First-principles data

When La2AuSb4 (space group #115) is calculated with DFT (PBEsol), the electronic DOS in a window of about ±0.4 eV centered on the Fermi energy is 0.471 states/eV per atom.